Relaxed structures from a DFT study of interstitial H in amorphous In-Sn oxide (In:Sn = 1:1)

They can include metastable forms and reference structures, such as a clean host or a free molecule. Learned potentials proposed many of the starting structures, and made any amorphous part.

A periodic cell (HIn28O98Sn28, charge +1), relaxed in HSE06:
155
Lattice="12.6152 0 0 0 12.6152 0 0 0 12.6152" pbc="T T T"
O 7.02 9.521 0.125
O 2.232 10.001 0.204
O 6.699 6.244 0.322
O 7.289 12.466 0.274
In 8.516 1.615 0.507
O 11.151 1.965 0.519
Sn 0.482 2.666 0.514
In 1.089 11.824 0.527
O 3.541 5.928 0.633
In 8.144 7.744 0.584
Sn 10.527 10.308 0.608
O 2.275 3.554 0.841
H 6.549 9.764 0.938
O 4.698 10.974 0.892
O 11.618 11.899 1.029
In 5.404 0.242 1.135
In 4.304 3.101 1.067
In 7.188 4.354 1.131
O 0.998 7.234 1.06
O 4.151 8.46 1.056
O 12.294 9.376 1.137
O 12.516 4.51 1.33
Sn 1.729 5.417 1.415
In 10.591 5.535 1.573
Sn 5.169 6.795 1.574
O 6.724 2.259 1.652
O 0.76 1.282 1.926
O 9.092 4.211 2.143
O 9.21 10.215 2.14
O 9.427 7.295 2.217
O 6.691 8.034 2.19
Sn 3.463 10.039 2.19
O 9.377 0.836 2.276
Sn 11.407 0.845 2.348
O 5.432 4.726 2.273
O 2.241 11.642 2.294
O 4.152 1.468 2.496
Sn 0.187 8.279 2.781
O 11.873 6.513 3.022
O 2.05 8.823 3.111
In 8.331 11.878 3.18
O 6.375 12.439 3.258
In 2.316 0.752 3.408
O 2.176 5.469 3.357
O 4.628 6.973 3.51
Sn 9.568 8.697 3.612
In 5.884 1.922 3.69
O 11.241 2.396 3.741
O 11.475 9.514 3.702
O 4.683 10.1 3.789
In 9.242 3.106 3.885
O 12.272 12.517 3.89
In 6.143 8.363 4.125
O 1.598 2.497 4.3
O 7.158 3.461 4.434
In 5.531 5.048 4.417
In 2.799 7.29 4.391
O 4.277 3.331 4.595
O 8.01 9.239 4.684
O 9.652 11.344 4.699
O 10.055 4.768 4.902
O 6.937 6.416 4.913
Sn 2.445 4.196 4.972
Sn 11.657 6.029 4.996
O 0.57 7.49 5.033
O 8.66 1.336 5.104
O 10.151 7.481 5.109
Sn 11.653 11.122 5.123
O 3.266 0.098 5.23
In 5.228 11.633 5.178
Sn 12.469 2.485 5.309
O 0.365 4.501 5.372
O 3.645 5.74 5.633
O 5.739 1.158 5.708
O 1.014 10.828 5.727
In 8.642 6.038 5.934
O 2.866 8.598 5.936
O 5.754 8.9 6.056
O 7.093 11.388 6.15
O 0.796 1.018 6.438
In 7.405 2.538 6.371
Sn 8.916 12.33 6.361
Sn 0.997 8.912 6.513
O 11.606 9.528 6.499
In 4.119 2.09 6.625
O 10.967 12.404 6.623
Sn 7.5 9.485 6.837
Sn 2.262 12.002 6.865
O 11.389 2.685 7.028
O 2.725 3.625 6.954
O 10.992 6.154 6.983
O 5.664 3.53 7.162
O 4.271 11.039 7.218
O 8.262 4.413 7.284
O 8.633 7.817 7.328
Sn 10.639 8.101 7.5
In 4.237 8.806 7.476
O 9.109 10.601 7.531
O 8.352 1.153 7.724
In 3.878 5.323 7.69
Sn 12.051 0.888 7.921
O 2.111 9.883 7.991
O 3.289 0.716 8.079
O 5.903 6.447 8.081
O 0.17 7.904 8.072
In 11.042 4.485 8.229
O 2.989 7.077 8.34
O 6.259 9.178 8.537
Sn 6.665 4.612 8.553
O 0.885 12.064 8.576
O 0.424 5.097 8.794
In 4.793 11.823 9.108
O 0.354 2.057 9.306
O 10.544 8.961 9.331
O 10.929 0.201 9.44
O 4.748 4.518 9.479
Sn 1.265 6.931 9.458
In 9.9 10.98 9.501
O 5.808 0.94 9.593
Sn 7.839 1.181 9.623
O 10.092 5.998 9.556
Sn 6.681 7.568 9.677
Sn 1.413 10.403 9.742
O 7.894 11.75 9.713
O 7.262 3.09 9.766
O 10.208 3.358 9.79
In 2.03 0.821 10.021
Sn 1.303 3.812 10.001
O 7.413 5.656 10.106
O 2.881 2.676 10.254
O 2.964 11.533 10.302
O 2.065 8.572 10.537
In 5.026 2.613 10.635
O 2.201 5.545 10.662
O 5.564 10.73 10.746
Sn 9.027 4.643 10.796
Sn 10.279 7.543 10.808
O 8.229 8.156 10.776
In 11.153 1.78 10.913
O 5.038 7.65 10.86
O 12.38 7.376 10.961
O 9.101 1.186 11.16
In 4.274 5.716 11.233
O 0.08 10.379 11.193
O 12.58 3.483 11.402
Sn 7.419 11.054 11.524
O 9.479 10.93 11.628
O 0.962 0.858 11.869
In 4.301 9.546 11.893
O 5.262 4.078 12.107
O 9.776 5.951 12.207
Sn 0.802 8.646 12.204
O 4.509 1.459 12.326
O 8.341 3.524 12.257
O 10.134 8.495 12.546

A periodic cell (HIn28O98Sn28, charge +1), relaxed in r2SCAN:
155
Lattice="12.6152 0 0 0 12.6152 0 0 0 12.6152" pbc="T T T"
O 9.999 8.433 0.037
O 6.899 9.58 0.015
O 6.644 6.312 0.24
O 7.317 12.486 0.223
O 2.069 10.006 0.356
In 8.485 1.615 0.458
O 11.16 2.021 0.513
Sn 0.532 2.655 0.475
O 3.56 5.893 0.594
In 7.988 7.92 0.565
In 1.038 11.836 0.579
Sn 10.478 10.289 0.678
O 2.321 3.525 0.838
O 4.462 11.066 0.83
In 4.354 3.074 1.039
In 7.148 4.405 0.999
In 5.44 0.184 1.11
O 0.991 7.205 1.082
O 4.116 8.439 1.071
O 12.176 9.282 1.144
O 11.578 11.888 1.173
O 12.563 4.479 1.332
Sn 1.768 5.4 1.401
In 10.681 5.473 1.437
O 6.71 2.295 1.627
Sn 5.135 6.766 1.594
O 0.769 1.267 1.91
O 9.002 4.478 2.115
O 6.676 7.923 2.24
Sn 3.355 10.043 2.152
O 9.167 10.338 2.224
O 9.343 1.025 2.3
Sn 11.383 0.957 2.318
O 5.44 4.72 2.269
O 2.1 11.62 2.437
O 4.156 1.447 2.454
O 9.261 7.476 2.475
Sn 0.17 8.253 2.798
H 8.605 6.931 2.949
O 11.734 6.536 2.977
O 2.034 8.797 3.13
O 6.336 12.44 3.236
In 8.358 12.105 3.321
In 2.369 0.78 3.399
O 2.153 5.449 3.36
O 4.596 6.94 3.534
O 11.217 2.615 3.588
In 5.857 1.922 3.666
In 9.208 3.211 3.735
O 11.592 9.635 3.717
Sn 9.598 9.059 3.848
O 4.635 10.11 3.764
O 12.112 0.235 4.093
In 6.051 8.407 4.121
O 1.576 2.494 4.26
O 7.217 3.392 4.427
In 5.516 5.045 4.433
In 2.769 7.266 4.4
O 4.267 3.313 4.585
O 9.696 11.119 4.729
O 9.968 4.857 4.826
O 6.98 6.395 4.832
O 7.886 9.216 4.804
O 8.631 1.037 5.007
Sn 2.391 4.18 5
Sn 11.616 6.022 4.974
O 0.525 7.476 4.98
Sn 12.412 2.368 5.203
O 10.177 7.654 5.22
Sn 11.75 11.193 5.159
In 5.214 11.627 5.168
O 3.302 0.186 5.254
O 0.305 4.462 5.358
O 3.623 5.718 5.642
O 5.782 1.139 5.695
O 1.089 10.847 5.676
O 2.838 8.583 5.934
In 8.612 6.042 5.995
O 5.652 8.812 6.095
In 7.459 2.445 6.329
O 7.03 11.352 6.272
O 0.823 0.999 6.438
Sn 8.907 12.186 6.431
Sn 0.985 8.908 6.516
In 4.141 2.079 6.603
O 11.658 9.602 6.556
O 10.95 12.359 6.66
O 11.347 2.624 6.942
O 10.914 6.122 6.946
Sn 7.406 9.414 6.883
Sn 2.281 12.031 6.874
O 2.72 3.604 6.983
O 5.708 3.51 7.102
O 4.226 11.049 7.193
O 8.322 4.337 7.268
O 8.552 7.739 7.43
Sn 10.598 8.12 7.448
In 4.156 8.802 7.542
O 9.134 10.441 7.532
O 8.45 1.136 7.687
In 3.896 5.313 7.693
Sn 12.058 0.889 7.91
O 5.934 6.391 8.014
O 0.144 7.816 8.009
O 2.104 9.828 8.023
O 3.32 0.749 8.111
In 11.052 4.445 8.169
O 3 7.063 8.362
Sn 6.702 4.559 8.52
O 6.204 9.178 8.577
O 0.893 12.047 8.556
O 0.429 5.095 8.754
In 4.786 11.867 9.09
O 0.383 2.066 9.274
O 10.608 8.909 9.334
O 10.964 0.176 9.436
O 5.888 0.988 9.49
O 4.785 4.464 9.462
O 10.101 5.946 9.527
Sn 1.24 6.932 9.458
In 10.014 10.918 9.514
Sn 7.932 1.162 9.599
Sn 6.75 7.521 9.604
O 10.273 3.273 9.727
O 8.015 11.733 9.662
O 7.407 3.099 9.762
Sn 1.427 10.403 9.783
In 2.036 0.823 10.025
Sn 1.329 3.822 9.965
O 7.418 5.622 10.095
O 2.89 2.675 10.325
O 2.956 11.569 10.311
O 2.011 8.551 10.546
In 5.049 2.578 10.611
O 2.228 5.547 10.649
Sn 9.061 4.564 10.715
O 8.278 8.155 10.703
O 5.605 10.886 10.714
Sn 10.263 7.496 10.832
O 5.102 7.633 10.799
In 11.229 1.74 10.914
O 12.344 7.333 11.008
O 9.172 1.165 11.158
In 4.327 5.716 11.202
O 0.03 10.384 11.196
O 12.603 3.511 11.383
Sn 7.499 11.041 11.485
O 9.567 10.93 11.641
O 0.86 0.85 11.843
In 4.823 9.481 12.035
O 5.342 4.064 12.085
O 9.838 5.885 12.159
Sn 0.781 8.638 12.223
O 4.541 1.429 12.291
O 8.41 3.524 12.254

A periodic cell (HIn28O98Sn28, charge +1), relaxed in HSE06:
155
Lattice="12.6152 0 0 0 12.6152 0 0 0 12.6152" pbc="T T T"
O 9.96 8.473 0.014
O 6.934 9.584 0.013
O 7.271 12.516 0.172
O 6.682 6.323 0.276
In 8.455 1.619 0.438
O 2.04 9.995 0.398
O 11.204 1.987 0.486
Sn 0.565 2.626 0.468
O 3.561 5.901 0.599
In 7.995 7.936 0.613
In 1.061 11.836 0.594
Sn 10.473 10.303 0.689
O 2.333 3.53 0.843
O 4.471 11.044 0.823
In 4.367 3.09 1.029
In 7.17 4.418 0.99
In 5.417 0.174 1.1
O 0.987 7.196 1.078
O 4.128 8.438 1.069
O 12.14 9.244 1.136
O 11.61 11.873 1.179
O 12.588 4.465 1.313
Sn 1.777 5.4 1.405
In 10.738 5.466 1.41
O 6.744 2.338 1.617
Sn 5.139 6.764 1.592
O 0.76 1.291 1.95
O 9.038 4.529 2.096
Sn 3.357 10.038 2.148
O 9.357 0.999 2.249
O 6.653 7.939 2.246
O 9.192 10.365 2.245
Sn 11.385 0.946 2.314
O 5.456 4.734 2.256
O 4.176 1.469 2.448
O 2.153 11.651 2.422
O 9.263 7.537 2.492
Sn 0.161 8.257 2.793
O 11.735 6.538 2.974
H 8.661 6.944 2.968
O 2.026 8.792 3.119
O 6.359 12.459 3.198
In 8.377 12.13 3.334
In 2.39 0.803 3.396
O 2.155 5.448 3.359
O 4.587 6.943 3.528
In 5.88 1.924 3.642
O 11.188 2.585 3.619
In 9.225 3.294 3.719
O 11.596 9.631 3.731
O 4.637 10.12 3.757
Sn 9.603 9.076 3.876
O 12.071 0.209 4.087
In 6.048 8.405 4.124
O 1.584 2.488 4.296
O 7.251 3.361 4.415
In 5.5 5.057 4.41
In 2.76 7.27 4.395
O 4.276 3.337 4.573
O 9.968 4.889 4.84
O 6.972 6.367 4.835
O 7.886 9.182 4.821
O 9.689 11.095 4.752
O 8.61 0.978 5.024
Sn 2.396 4.186 4.997
Sn 11.614 6.044 4.976
O 0.517 7.481 4.98
O 3.288 0.165 5.246
Sn 12.41 2.385 5.213
O 10.185 7.653 5.222
Sn 11.735 11.194 5.177
In 5.205 11.635 5.156
O 0.299 4.47 5.334
O 3.61 5.725 5.639
O 5.758 1.137 5.654
O 1.063 10.847 5.713
O 2.806 8.568 5.938
In 8.596 6.041 6.008
O 5.642 8.786 6.091
In 7.452 2.423 6.313
O 7.005 11.325 6.257
O 0.79 0.989 6.429
Sn 8.881 12.162 6.444
Sn 0.965 8.905 6.526
In 4.144 2.078 6.6
O 11.642 9.585 6.56
O 10.929 12.348 6.684
Sn 7.39 9.397 6.879
Sn 2.269 12.042 6.868
O 11.371 2.636 6.96
O 2.743 3.613 6.96
O 10.922 6.124 6.95
O 5.721 3.446 7.127
O 4.197 11.04 7.208
O 8.293 4.326 7.255
O 8.565 7.742 7.407
Sn 10.597 8.108 7.456
In 4.137 8.806 7.519
O 9.09 10.45 7.549
O 8.4 1.113 7.691
In 3.899 5.323 7.687
Sn 12.055 0.883 7.913
O 5.953 6.351 8.021
O 0.143 7.802 8.012
O 2.081 9.799 8.037
O 3.305 0.75 8.081
In 11.075 4.466 8.18
O 3.006 7.059 8.372
Sn 6.698 4.523 8.524
O 6.193 9.124 8.556
O 0.903 12.046 8.554
O 0.438 5.088 8.772
In 4.762 11.836 9.102
O 0.372 2.056 9.284
O 10.6 8.935 9.323
O 10.974 0.185 9.45
O 5.844 0.936 9.521
O 4.77 4.471 9.452
O 10.128 5.984 9.537
Sn 1.245 6.939 9.463
In 10.001 10.938 9.518
Sn 7.873 1.148 9.595
Sn 6.746 7.49 9.6
O 10.254 3.327 9.732
O 8.015 11.734 9.679
O 7.304 3.05 9.778
Sn 1.438 10.398 9.784
In 2.03 0.825 10.017
Sn 1.329 3.815 9.975
O 7.449 5.593 10.071
O 2.89 2.672 10.291
O 2.951 11.577 10.295
In 5.056 2.585 10.605
O 2.215 5.544 10.647
O 2.004 8.547 10.558
Sn 9.097 4.628 10.739
O 8.275 8.135 10.664
O 5.617 10.83 10.696
Sn 10.261 7.538 10.827
O 5.128 7.596 10.818
In 11.177 1.781 10.899
O 12.338 7.367 11.002
O 9.135 1.195 11.133
In 4.299 5.709 11.194
O 0.061 10.385 11.195
O 0.001 3.481 11.386
Sn 7.497 11.047 11.486
O 9.564 10.953 11.654
O 0.979 0.852 11.894
O 5.33 4.084 12.075
In 4.875 9.453 12.052
O 8.445 3.551 12.248
O 9.893 5.914 12.159
Sn 0.776 8.642 12.229
O 4.571 1.458 12.302

A periodic cell (HIn28O98Sn28, charge +1), relaxed in r2SCAN:
155
Lattice="12.6152 0 0 0 12.6152 0 0 0 12.6152" pbc="T T T"
O 7.318 12.465 0.209
O 2.014 10.036 0.294
O 6.667 6.317 0.352
In 8.518 1.607 0.484
O 11.095 1.997 0.537
Sn 0.423 2.723 0.526
In 0.975 11.88 0.521
O 3.552 5.853 0.64
Sn 10.467 10.278 0.658
O 2.252 3.534 0.85
In 8.06 7.882 0.764
O 4.566 11.001 0.885
In 5.429 0.22 1.037
O 4.051 8.398 1.022
In 4.286 3.084 1.056
In 7.128 4.367 1.056
O 1.034 7.247 1.084
O 12.156 9.258 1.133
O 11.56 11.865 1.187
O 12.479 4.545 1.339
Sn 1.716 5.409 1.42
O 6.679 2.216 1.639
In 10.525 5.609 1.576
Sn 5.115 6.766 1.633
O 0.742 1.272 1.882
Sn 3.219 10.014 2
O 9.006 4.29 2.102
O 9.154 10.266 2.203
O 9.334 0.939 2.318
Sn 11.373 0.918 2.346
O 5.416 4.696 2.307
O 9.413 7.405 2.345
O 6.577 8.069 2.265
O 4.145 1.416 2.449
O 2.069 11.63 2.361
Sn 0.178 8.255 2.79
O 11.844 6.505 3.032
H 5.338 10.65 3.021
O 2.042 8.813 3.152
In 8.354 11.995 3.296
O 6.335 12.34 3.286
In 2.35 0.746 3.401
O 2.161 5.431 3.37
O 11.221 2.56 3.615
O 4.606 6.93 3.576
O 4.662 10.241 3.598
In 5.852 1.845 3.677
Sn 9.62 8.851 3.725
O 11.572 9.599 3.711
In 9.195 3.125 3.797
O 12.188 0.184 4.076
In 6.197 8.188 4.24
O 1.57 2.469 4.251
O 7.153 3.384 4.426
In 2.762 7.238 4.424
In 5.502 4.951 4.468
O 4.23 3.244 4.608
O 9.702 11.197 4.721
O 9.997 4.823 4.807
O 7.987 9.172 4.79
O 8.659 1.171 5.02
Sn 2.386 4.151 5.009
Sn 11.66 5.99 5.004
O 6.906 6.325 5.018
O 0.582 7.464 5.026
Sn 11.737 11.159 5.138
Sn 12.418 2.343 5.217
O 10.232 7.589 5.208
O 3.312 0.123 5.251
In 5.237 11.61 5.339
O 0.323 4.43 5.38
O 3.627 5.689 5.649
O 5.777 1.133 5.737
O 1.094 10.848 5.676
O 2.902 8.631 5.904
In 8.677 6.017 5.986
O 5.657 9.13 5.974
O 7.13 11.405 6.239
In 7.444 2.471 6.352
Sn 8.976 12.265 6.406
O 0.853 1.019 6.461
Sn 1.025 8.918 6.511
O 11.679 9.592 6.534
In 4.135 2.088 6.633
O 11.004 12.384 6.637
Sn 7.486 9.477 6.864
Sn 2.268 12.04 6.888
O 11.35 2.621 6.954
O 2.707 3.602 7.002
O 10.92 6.09 6.967
O 5.686 3.55 7.101
O 8.32 4.34 7.275
O 4.238 11.075 7.258
O 8.584 7.767 7.375
Sn 10.636 8.113 7.432
In 4.202 8.819 7.522
O 9.184 10.493 7.518
O 8.452 1.157 7.701
In 3.881 5.308 7.709
Sn 12.072 0.901 7.924
O 5.928 6.415 8.006
O 0.171 7.802 7.972
O 2.119 9.848 8.022
O 3.311 0.757 8.126
In 11.047 4.423 8.21
O 2.998 7.081 8.337
Sn 6.703 4.584 8.525
O 6.188 9.164 8.489
O 0.895 12.056 8.57
O 0.427 5.096 8.771
In 4.77 11.873 9.164
O 0.38 2.093 9.277
O 10.691 8.918 9.301
O 10.953 0.18 9.421
Sn 1.238 6.935 9.446
O 5.88 0.975 9.535
O 4.79 4.493 9.479
O 10.089 5.927 9.541
In 10.022 10.906 9.502
Sn 7.93 1.16 9.612
Sn 6.755 7.535 9.572
O 7.355 3.091 9.747
O 8.015 11.728 9.655
O 10.242 3.267 9.763
Sn 1.429 10.415 9.787
In 2.028 0.854 10.037
Sn 1.317 3.837 10.005
O 7.417 5.64 10.108
O 2.893 2.703 10.324
O 2.941 11.596 10.346
O 8.316 8.291 10.478
O 1.985 8.557 10.534
In 5.066 2.606 10.618
O 2.229 5.569 10.657
O 5.636 10.834 10.728
Sn 9.049 4.574 10.767
Sn 10.226 7.511 10.789
O 5.128 7.616 10.799
In 11.228 1.714 10.922
O 12.325 7.313 10.987
O 9.166 1.169 11.167
In 4.317 5.72 11.233
O 0.009 10.396 11.181
O 12.564 3.527 11.395
Sn 7.546 11.007 11.478
O 9.603 11 11.632
O 0.767 0.875 11.798
O 5.32 4.067 12.123
In 4.944 9.411 12.064
O 8.304 3.493 12.232
O 9.755 5.925 12.19
Sn 0.728 8.629 12.19
O 4.468 1.446 12.274
O 9.976 8.488 12.537
O 7.005 9.497 12.598

A periodic cell (HIn28O98Sn28, charge +1), relaxed in HSE06:
155
Lattice="12.6152 0 0 0 12.6152 0 0 0 12.6152" pbc="T T T"
O 7.265 12.501 0.124
O 1.982 10.039 0.328
O 6.699 6.331 0.397
In 8.486 1.604 0.451
O 11.13 1.987 0.518
Sn 0.439 2.724 0.526
In 0.989 11.897 0.532
O 3.551 5.871 0.644
Sn 10.456 10.291 0.669
In 8.062 7.909 0.819
O 2.259 3.548 0.861
O 4.563 10.995 0.863
In 5.415 0.211 1.029
In 4.293 3.095 1.048
In 7.141 4.375 1.04
O 4.066 8.41 1.033
O 1.036 7.253 1.078
O 12.124 9.232 1.12
O 11.58 11.862 1.174
O 12.494 4.556 1.327
Sn 1.72 5.419 1.428
O 6.707 2.248 1.619
In 10.55 5.657 1.576
Sn 5.117 6.768 1.635
O 0.733 1.304 1.911
Sn 3.227 10.03 1.997
O 9.017 4.368 2.101
O 9.179 10.306 2.228
O 9.347 0.938 2.268
Sn 11.375 0.915 2.336
O 5.427 4.7 2.293
O 6.557 8.082 2.28
O 2.112 11.671 2.341
O 4.161 1.437 2.446
O 9.445 7.468 2.362
Sn 0.183 8.269 2.775
O 11.862 6.521 3.038
H 5.337 10.717 3.042
O 2.045 8.817 3.139
O 6.367 12.36 3.211
In 8.385 12.05 3.335
In 2.366 0.774 3.399
O 2.165 5.439 3.373
In 5.88 1.827 3.647
O 4.608 6.919 3.575
O 4.646 10.319 3.602
O 11.191 2.528 3.656
O 11.597 9.596 3.723
In 9.212 3.204 3.773
Sn 9.64 8.895 3.76
O 12.145 0.145 4.052
O 1.573 2.473 4.283
In 6.227 8.132 4.256
O 7.187 3.34 4.414
In 5.5 4.936 4.442
In 2.766 7.247 4.423
O 4.237 3.258 4.603
O 9.694 11.132 4.743
O 10.012 4.851 4.822
O 7.994 9.111 4.82
O 8.632 1.074 5.018
Sn 2.396 4.162 5.009
Sn 11.667 6.022 5.012
O 6.922 6.268 5.008
O 0.589 7.467 5.04
Sn 12.417 2.383 5.234
O 10.253 7.598 5.218
Sn 11.727 11.161 5.153
O 3.285 0.118 5.253
O 0.326 4.449 5.366
In 5.208 11.609 5.355
O 3.628 5.695 5.648
O 5.754 1.114 5.692
O 1.072 10.85 5.706
O 2.876 8.62 5.913
In 8.679 6.006 6.011
O 5.648 9.078 5.964
O 7.102 11.361 6.223
In 7.44 2.429 6.333
O 0.807 1.014 6.446
Sn 8.948 12.219 6.423
Sn 1.011 8.917 6.519
O 11.67 9.583 6.542
In 4.136 2.082 6.622
O 10.974 12.375 6.651
Sn 7.466 9.445 6.862
Sn 2.245 12.054 6.884
O 11.363 2.64 6.971
O 2.732 3.611 6.981
O 10.925 6.095 6.977
O 5.706 3.472 7.123
O 8.299 4.31 7.263
O 4.222 11.062 7.263
O 8.597 7.757 7.361
Sn 10.633 8.109 7.436
In 4.188 8.819 7.504
O 9.141 10.484 7.536
O 8.404 1.12 7.702
In 3.893 5.313 7.705
Sn 12.055 0.9 7.921
O 5.955 6.356 8.011
O 0.175 7.801 7.984
O 2.104 9.838 8.027
O 3.294 0.753 8.094
In 11.073 4.447 8.23
O 3.011 7.074 8.347
Sn 6.707 4.53 8.531
O 6.176 9.093 8.465
O 0.893 12.06 8.562
O 0.442 5.094 8.785
In 4.741 11.842 9.174
O 0.364 2.089 9.279
O 10.674 8.938 9.292
O 10.962 0.184 9.431
O 4.78 4.488 9.471
Sn 1.247 6.942 9.451
In 10.014 10.921 9.51
O 5.841 0.916 9.568
Sn 7.878 1.134 9.61
O 10.125 5.96 9.562
Sn 6.753 7.489 9.568
O 8.016 11.719 9.666
O 7.256 3.028 9.763
O 10.239 3.316 9.775
Sn 1.431 10.412 9.779
In 2.008 0.855 10.024
Sn 1.32 3.832 10.01
O 7.457 5.597 10.085
O 2.888 2.692 10.291
O 2.925 11.606 10.329
O 8.309 8.261 10.442
O 1.982 8.559 10.539
In 5.067 2.601 10.615
O 2.224 5.565 10.651
O 5.638 10.767 10.699
Sn 9.101 4.63 10.799
O 5.156 7.572 10.818
Sn 10.226 7.551 10.789
In 11.203 1.742 10.915
O 12.323 7.347 10.983
O 9.145 1.194 11.136
In 4.295 5.706 11.227
O 0.026 10.39 11.162
O 12.581 3.512 11.394
Sn 7.534 11.001 11.47
O 9.589 11.011 11.643
O 0.826 0.885 11.826
O 5.309 4.079 12.116
In 4.978 9.383 12.077
O 8.348 3.522 12.232
O 9.808 5.958 12.199
Sn 0.724 8.641 12.188
O 4.484 1.471 12.288
O 9.934 8.525 12.522
O 7.024 9.5 12.598

A periodic cell (HIn28O98Sn28, charge -1), relaxed in r2SCAN:
155
Lattice="12.6152 0 0 0 12.6152 0 0 0 12.6152" pbc="T T T"
O 6.69 6.25 0.337
O 2.386 10.031 0.254
O 7.428 12.435 0.435
O 11.095 1.956 0.524
Sn 0.481 2.635 0.528
Sn 10.719 10.236 0.536
In 1.093 11.747 0.466
In 8.6 1.636 0.591
In 8.059 7.89 0.551
O 3.595 5.801 0.79
O 2.288 3.496 0.888
O 4.685 11.064 1.034
In 4.339 3.134 1.126
O 12.47 9.315 1.103
In 5.489 0.279 1.195
In 7.2 4.393 1.249
O 4.194 8.434 1.205
O 11.659 11.854 1.18
O 1.008 7.135 1.3
O 12.512 4.441 1.388
Sn 1.74 5.334 1.539
In 10.602 5.503 1.48
O 6.729 2.252 1.735
Sn 5.199 6.765 1.69
O 0.745 1.281 1.963
O 9.233 10.107 2.011
O 9.133 4.134 2.091
O 9.335 7.161 2.096
Sn 3.431 10.069 2.241
O 6.75 7.949 2.3
O 9.358 0.828 2.384
Sn 11.395 0.849 2.384
O 5.463 4.711 2.394
O 2.141 11.634 2.352
O 4.168 1.489 2.549
Sn 0.186 8.263 2.841
O 11.793 6.484 2.978
In 8.284 11.713 3.039
O 2.058 8.855 3.186
O 6.382 12.431 3.331
In 2.34 0.751 3.412
O 2.19 5.411 3.472
Sn 9.491 8.597 3.492
O 11.259 2.524 3.612
O 4.625 6.947 3.622
O 11.41 9.526 3.652
In 5.892 1.918 3.767
In 9.218 3.059 3.865
O 4.649 10.093 3.875
O 12.176 0.106 4.096
In 6.11 8.407 4.179
O 1.615 2.467 4.332
In 2.779 7.287 4.443
O 7.14 3.496 4.473
In 5.497 5.046 4.562
O 8.003 9.32 4.609
O 4.242 3.305 4.713
O 9.614 11.417 4.654
O 9.998 4.694 4.896
Sn 11.61 5.954 4.902
O 10.065 7.392 4.941
O 6.897 6.445 5.017
O 0.539 7.484 4.956
Sn 2.391 4.17 5.103
Sn 11.572 11.086 5.123
O 8.699 1.42 5.171
Sn 12.425 2.347 5.223
In 5.221 11.626 5.242
O 3.268 0.079 5.269
O 0.316 4.428 5.39
O 0.94 10.831 5.608
O 3.605 5.737 5.739
O 5.771 1.169 5.795
In 8.668 6.067 5.921
O 2.834 8.602 5.999
O 5.775 8.912 6.131
O 7.088 11.404 6.184
Sn 8.897 12.364 6.349
In 7.446 2.596 6.42
O 0.814 1.023 6.488
Sn 0.928 8.94 6.469
O 11.523 9.441 6.503
In 4.128 2.093 6.688
O 10.944 12.376 6.655
O 11.009 6.136 6.824
Sn 7.542 9.511 6.878
Sn 2.193 11.981 6.874
O 11.335 2.667 6.962
O 2.708 3.621 7.103
O 5.676 3.62 7.165
O 8.326 4.452 7.315
O 8.68 7.854 7.338
O 4.288 11.02 7.293
In 4.239 8.828 7.54
O 9.103 10.664 7.569
Sn 10.703 7.972 7.744
O 8.361 1.179 7.754
In 3.879 5.339 7.792
Sn 11.989 0.938 7.916
O 1.943 10.086 7.902
O 0.211 7.83 8.008
O 3.255 0.713 8.094
In 11.078 4.539 8.131
O 5.944 6.524 8.121
O 3.068 7.144 8.399
Sn 6.706 4.687 8.553
O 6.331 9.27 8.614
O 0.758 12.168 8.64
O 0.442 5.14 8.758
O 10.379 6.433 9.203
In 4.738 11.882 9.179
O 0.306 2.137 9.297
O 10.84 0.311 9.439
O 10.767 9.123 9.447
O 5.808 1.068 9.532
O 4.84 4.56 9.546
Sn 1.291 6.984 9.473
In 9.928 11.025 9.519
Sn 7.849 1.192 9.653
Sn 6.784 7.636 9.694
O 7.422 3.176 9.762
O 10.3 3.505 9.774
Sn 1.264 10.517 9.762
O 7.924 11.787 9.793
In 1.981 0.873 10.019
Sn 1.296 3.849 9.979
O 7.592 5.727 10.043
O 2.878 2.701 10.274
O 1.958 8.752 10.281
O 2.871 11.62 10.302
O 2.292 5.528 10.566
In 4.997 2.651 10.681
Sn 8.922 4.468 10.827
Sn 10.421 7.54 10.846
O 8.378 8.174 10.754
In 11.2 1.826 10.916
O 5.142 7.68 10.893
O 5.56 10.973 10.852
O 12.508 7.343 11.053
O 9.121 1.311 11.186
In 4.286 5.797 11.333
O 12.601 3.536 11.434
O 0.109 10.543 11.393
Sn 7.496 11.047 11.616
O 9.578 10.963 11.666
O 0.882 0.899 11.878
O 9.928 5.798 12.006
O 5.276 4.109 12.144
H 2.6 7.422 12.052
In 4.734 9.537 12.127
O 8.192 3.485 12.322
Sn 1.202 8.465 12.293
O 4.559 1.475 12.37
O 10.196 8.41 12.604
O 6.886 9.493 12.605
